Crystal; Method; Remark; Reaction energy (each species adsorbed separately) [eV]
*CH₃NCH₂ → *CH₂NCH₂ + *H on Ni₂Al₃(101̄1) (Al-terminated); RPBE//rev-vdW-DF2; not checked against measurements; 0.28
SiFI3* decomposition to SiI3* + F* on the Si termination of C49-TiSi2(021) in the a < c < b cell setting; r²SCAN+rVV10//rev-vdW-DF2; "not checked against measurements; the surface itself rearranges; an adsorbate has partly split"; -1.12